{"formula": "wurtzite aluminum nitride", "case": "complex of a N interstitial and a N interstitial, charge -1, spin 1/2, about C1 symmetry, nucleus: Al with 4 N at 1.82 to 1.90 Å, 4.18 Å from the atom with the most spin", "xc": "PBEsol on HSE06 geometries", "quadrupole coupling eQVzz/h of ²⁷Al [MHz]": -5.05, "net spin on the atom (in its Voronoi cell) [electrons]": 0.007}
{"formula": "corundum (aluminum oxide)", "case": "complex of a substitutional La impurity at the Al site and a substitutional Y impurity at the Al site, charge -1, spin 1/2, about C1 symmetry, nucleus: Al with 6 O at 1.78 to 2.06 Å, 4.89 Å from the atom with the most spin", "xc": "PBEsol on HSE06 geometries", "quadrupole coupling eQVzz/h of ²⁷Al [MHz]": -12.9, "net spin on the atom (in its Voronoi cell) [electrons]": 0.009}